clean TiN(100), full inhibitor layer of 3-hexyne (bound by hexyne → C6H9* + ½ H2), 1.78 nm² cell, 2.8 molecules per nm² by rev-vdW-DF2//r²SCAN+rVV10 (remark: r2SCAN+rVV10 missed its lab check on layers' densities and losses; its electronic state is in doubt) → mean ΔE_rxn per molecule -0.67 eV, reaction energy of putting back the most weakly held molecule -0.34 eV
layered hexagonal (held flat) GaN with La on 16.7% of the cation sites, clamped to the wurtzite phase's (0001) plane at -3% biaxial strain, one quasi-random Ga40La8N48 cell by r²SCAN+rVV10 → V/N_cation 27.87 Å3, unit-cell c/a ratio 1.940, mean of the two in-plane normal stresses (positive in tension) -1.8 GPa
a-InGaZnO4 (cooling rate 270 K/ps), O atom (bonded to 3 In and 1 Zn; 3.33 Å from the defect) at an O vacancy holding one H (charge -1; as H on metal; the missing O was bonded to 2 In and 2 Ga; nearest metals Ga at 1.8 Å, Ga at 2.3 Å, In at 2.5 Å, Zn at 3.4 Å and In at 3.5 Å) by DFT-r2SCAN (remark: such values missed their lab check; a learned potential made the glass; the structure isn't a minimum in HSE06; it may ionize in a larger cell; metals trap two of the electrons, and in HSE06 such forms are almost never as stable as charge +1; includes a lasting rearrangement of the glass) → electric quadrupole coupling constant C_Q of the O-17 nucleus -1.70 MHz, quadrupolar asymmetry parameter ηQ 0.89
B4 ZnO, oxygen divacancy (V(O)–V(O)), charge +1, spin 1/2, about C1 symmetry, nucleus: O with 4 Zn at 1.93 to 2.00 Å, 3.8 Å from the atom with the most spin by DFT-HSE06 (remark: this charge is never the stable one) → oxygen-17 hyperfine interaction tensor eigenvalue closest to zero -14.5 MHz, principal component of A(¹⁷O) with the second-largest magnitude -14.6 MHz, principal component of A(¹⁷O) with the largest absolute value -25.1 MHz, core-polarization contribution to the ¹⁷O isotropic hyperfine coupling constant 2.58 MHz
amorphous Al2O3/amorphous SiO2 heterostructure, Al atom (bonded to 4 O at 1.68 to 1.89 Å; 1.9 Å from the defect's centre; 0.9 Å into the amorphous Al2O3 from the interface) at an O vacancy (charge +2; 1.2 Å into the amorphous Al2O3 from the interface) in a stack by PBEsol ΔSCF on HSE06 geometries (remark: atoms' shifts narrowly missed their lab check; one small model of the interface; includes a wider rearrangement of the stack; the frozen core made Al's shifts 12% off in test molecules) → aluminum 2p binding energy minus its average over the interior of the amorphous Al2O3 lacking the defect 2.11 eV, Al 2p ΔBE (initial-state part, ref. mean BE inside a-Al2O3 without the defect) 2.00 eV, final-state contribution to the Al 2p core-level shift relative to the mean line inside defect-free amorphous Al2O3 0.11 eV
6-atom Sn nanocluster on the hydroxylated α-Al2O3(0001) surface carrying 15.3 bridging OH per nm², unreacted with the surface by DFT-PBEsol (remark: the same calculation in r2SCAN+rVV10 missed its lab check; the flat form isn't level) → energy of the heaped or upright form less the flat-lying form -1.08 eV
one Zr atom on free-standing monolayer h-BN with a single B vacancy, at the transition state for passing through by r²SCAN+rVV10 → deformation energy of the sheet 1.74 eV
neutral Mg atom interacting with a neutral Bi atom in vacuum, lowest electronic state found, relative to the separate atoms by scalar-relativistic Hartree-Fock (remark: not checked against measurements; lacks spin-orbit coupling, which matters here) → interatomic potential at 1 Å 135.0 eV, interatomic potential at 1.1 Å 88.49 eV, interatomic potential at 1.2 Å 59.57 eV, interatomic potential at 1.3 Å 41.18 eV, interatomic potential at 1.4 Å 29.17 eV, interatomic potential at 1.5 Å 21.03 eV
adsorbate-free Si(100) with buckled Si-Si dimers in a p(2×2) arrangement, C atom (bonded to 3 H and Si; one of 6 alike) of intact adsorbed SiMe3(NHSiMe3), coverage 0.85 per nm² by HSE06 ΔSCF on r²SCAN+rVV10 geometries (remark: its lab check passed, but had no case like this; at best metastable, as a reacted form is lower) → C 1s XPS peak position on a binding-energy scale zeroed at the adsorbate-free surface's vacuum level and calibrated with one measured line 289.43 eV
HfI3 (P63/mcm), r2SCAN structure by LAK + Boltzmann transport with a constant mean free path (remark: not checked against measurements; without dispersion, so weakly bound layers or chains may lie too far apart) → relative resistivity change in a transverse magnetic field (orbital effect, averaged over three axes, B times mean free path of 100 T nm) 0.62 %, relative resistivity change in a transverse magnetic field (orbital effect, averaged over three axes, B times mean free path of 1000 T nm) 37 %, orbital contribution to the longitudinal magnetoresistance at Bλ = 100 T nm, averaged over x, y and z 0.077 %, orbital contribution to the longitudinal magnetoresistance at Bλ = 1000 T nm, averaged over x, y and z 2.7 %
Ir (Fm-3m), (301) face, unreconstructed, vicinal to (100) by RPBE on rescaled PBEsol geometries (remark: not checked against measurements) → electron work function 4.99 eV; vs lab value: Ir (phase not stated): work function = 5.4 eV (zero-temperature intercept of linear fit in T)
Si-terminated TiSi(210) (lattice constants b < c < a) with adsorbed SiH3CH3 by detailed balance with unit sticking on optB88-vdW//rev-vdW-DF2 (remark: the same calculation in rev-vdW-DF2 missed its lab check on binding energies) → lg(k_des/s⁻¹) at T = 200 °C 5.6, lg(k_des/s⁻¹) at T = 300 °C 7.5, lg(k_des/s⁻¹) at T = 400 °C 8.8
isolated Ir adatom on Cu(111) under 3% biaxial tensile strain by r²SCAN+rVV10 (remark: not checked against measurements; functionals disagree on its spin) → hopping diffusion barrier E_hop along the lowest-barrier direction 0.023 eV
In-Ga-Zn oxide (amorphous, 2:3:1 metal atomic ratio), Ga atom (neighbours O at 1.78, 1.85 and 1.90 Å; H at 1.59 Å; nearest metal In at 3.08 Å; 1.59 Å from the defect) at an O vacancy holding one H (charge -1; as H on metal; the missing O was bonded to 2 In and 1 Ga; nearest metals Ga at 1.8 Å, In at 2.2 Å, In at 2.2 Å, Ga at 3.4 Å and In at 3.5 Å) by DFT-r2SCAN (remark: such values missed their lab check; a learned potential made the glass; it may ionize in a larger cell; metals trap two of the electrons, and in HSE06 such forms are almost never as stable as charge +1; includes a lasting rearrangement of the glass) → quadrupole interaction constant C_Q of the ⁷¹Ga nucleus -24.1 MHz, quadrupolar asymmetry parameter ηQ 0.61
sublimation 1/2 Ti2(C6H15NSi)2(NMe2)4(s) → TiC10H27N3Si(g) (C6H15NSi has SMILES CC[Si]([N-2])(CC)CC), molecular crystal, space group P21/c, 2 formula units per primitive cell by r²SCAN+rVV10//rev-vdW-DF2 (remark: the same calculation in rev-vdW-DF2 missed its lab check on differences between like compounds) → E_sub (no ZPE or thermal corrections) 312.7 kJ/mol, ΔH_subl at T = 298 K 309.3 kJ/mol
Al(CH2CHCH2)I adsorbed on the Al/Co-terminated CoAl(110) surface by rev-vdW-DF2 (remark: this method missed its lab check) → formation energy (reference phases: Al(s), CH4(g), HI(g), H2(g)) -0.47 eV
In-Ga-Zn oxide (amorphous, 2:1:2 metal atomic ratio), O atom (bonded to 3 In; 3.98 Å from the defect) at an O vacancy (charge 0; the missing O was bonded to 3 In and 1 Ga; nearest metals Ga at 1.8 Å, In at 2.0 Å, In at 2.4 Å, In at 2.5 Å and Ga at 3.5 Å) by DFT-r2SCAN (remark: not checked against measurements; a learned potential made the glass; with the core hole its sign may differ) → O 1s binding energy shift in the initial-state approximation, relative to the O mean in the pristine film -0.06 eV, initial-state chemical shift of the O 1s XPS binding energy from the same atom's defect-free value 0.01 eV
monoclinic ZrO2, F–H complex (F(i)–H(i)), charge +1, spin 1/2, about C1 symmetry, nucleus: F with 2 O at 2.14 to 2.31 Å and 3 Zr at 2.25 to 2.47 Å, part of the defect, 2.14 Å from the atom with the most spin by PBEsol on HSE06 geometries → spin-up minus spin-down electron count in the atom's Voronoi cell 0.091 electrons
amorphous Si3N4 film surface with NH2 and NH site densities of 4.3 and 4.3 nm⁻², respectively, reaction N-H* + Ru(EtCp)(NC4H4) → N-Ru(EtCp)* + pyrrole (Ru(EtCp)(NC4H4) = (ethylcyclopentadienyl)(pyrrolyl)ruthenium), 1.16 nm² cell by optB88-vdW//r²SCAN+rVV10 (remark: not checked against measurements; its edge-sharing tetrahedra may be unusually reactive; one patch of a glass that a learned potential made; the slab has a lower form) → reaction energy from the separated reactants to the adsorbed products -0.06 eV, ΔE_rxn (separated reactants → separated products) 1.20 eV, E_des of the gaseous product 1.26 eV
amorphous SiO2 slab with 4.1 Si-bound CH3 groups per nm² of surface, etch step (*O)2Si(CH3)2 + HF(g) → (*O)2SiF(CH3) + CH4(g) (HF replacing CH3), at the Si that starts bonded to O at 1.64, O at 1.65, C at 1.84 and C at 1.85 Å, whose 1.84 Å bond breaks, 1.45 nm² cell by r²SCAN+rVV10 (remark: one patch of a glass that a learned potential made; one site of one small amorphous model) → highest occupied level of the slab relative to the vacuum level before reaction -7.25 eV, lowest unoccupied level of the slab relative to the vacuum level before reaction -1.11 eV, Δμz per cell (TS − initial surface, z pointing out of the surface) -0.27 e Å
rock-salt TiC (Fm-3m), Ir replacing Ti (Ir(Ti)) by RPBE (remark: not checked against measurements) → relaxation volume ΔV_rel -0.6 Å3, biaxial strain coefficient of the formation energy, (001) plane, tensile strain positive 13 meV/%, slope of defect formation energy vs. axial tensile strain, uniaxial stress in the [100] direction 5 meV/%
gas-phase reaction Te(tBu)2 + NH3 → Te(tBu)(NH2) + isobutane by transition-state theory on ωB97M-V//PBE0-D3(BJ) (remark: not checked against measurements; the barrier from the reactants' complex may be much higher) → common logarithm of the pseudo-unimolecular rate constant in s⁻¹ at 200 °C with the co-reactant at 100 Pa -24.2, common logarithm of the pseudo-unimolecular rate constant in s⁻¹ at 300 °C with the co-reactant at 100 Pa -19.5, common logarithm of the pseudo-unimolecular rate constant in s⁻¹ at 400 °C with the co-reactant at 100 Pa -16.2
the reaction Ta(CH3CH(CH2)CH3)(CH3)3Cl* + H* → Ta(CH3)3Cl* + CH3CH(CH3)CH3* on Al-terminated Al3Ta(110) by optB88-vdW//rev-vdW-DF2 (remark: the same calculation in rev-vdW-DF2 missed its lab check; a lower minimum lies just before the saddle) → activation energy Ea (reference: reactants adsorbed separately) 0.63 eV
the aqueous cleavage of the Si-H bond of Si(SiH3)(CH3)(OH)-H (a cluster model of silicon with carbon) by water, 3 further explicit waters, in pure water, associative path by r²SCAN-D4/SMD//B3LYP-D4 (remark: this method missed its lab check; the change with temperature is unreliable) → log10 of the per-bond transition state theory rate in s⁻¹ at 80 °C in pure H2O -3.2, log10 of the per-bond transition state theory rate in s⁻¹ at 160 °C in pure H2O -1.9